First-principles data

H atom transfer from adsorbed HCO to the Si-terminated (112) surface of tetragonal MoSi$_2$, leaving CO* was studied in rev-vdW-DF2 (remark: this method missed its lab check), where its reaction barrier measured from the adsorbed reactant equals 1.14 eV. the reaction Al(CH3CH(CH2)CH3)2(Cp)* → Al(CH3CH(CH2)CH3)(Cp)* + CH3CH(CH2)CH3* on Al-terminated RuAl(100) was studied in r2SCAN+rVV10//rev-vdW-DF2 (remark: the same calculation in rev-vdW-DF2 missed its lab check), where its reaction barrier measured from the adsorbed reactant equals 0.83 eV and its E$_a$,app (from the gas-phase reactant) equals -0.96 eV. the reaction Ru(chd)(CO)2* → Ru(CO)2* + chd* on Ru(0001) (chd: 1,3-cyclohexadiene) was studied in RPBE//rev-vdW-DF2 (remark: DFT didn't follow the whole path; the saddle is mainly another motion than the bond's breaking), where its reaction barrier measured from the adsorbed reactant equals 1.43 eV. the dissociation of adsorbed BC into adsorbed B and C on the (110) surface of molybdenum was studied in RPBE//rev-vdW-DF2, where its reaction barrier measured from the adsorbed reactant equals 1.23 eV. the elementary step Ir(CH$_3$C(O)CC(CH$_3$)O)(C$_2$H$_4$)$_2$* → Ir(C$_2$H$_4$)$_2$* + CH$_3$C(O)CC(CH$_3$)O* over the Ir(211) slab was studied in optB88-vdW//rev-vdW-DF2 (remark: the same calculation in rev-vdW-DF2 missed its lab check), where its reaction barrier measured from the adsorbed reactant equals 0.24 eV. Within rev-vdW-DF2, the reaction CCHCHCHCO* → CCHCHCHC* + O* on Rh(111) (remark: this method missed its lab check) is found to have a reaction barrier measured from the adsorbed reactant of 1.38 eV. dissociation of adsorbed CH$_3$N into adsorbed CH$_2$N and an adsorbed H atom on Si-terminated MnP-type RhSi(011) (axes b < a < c) was studied in RPBE//rev-vdW-DF2, where its reaction barrier measured from the adsorbed reactant equals 0.47 eV.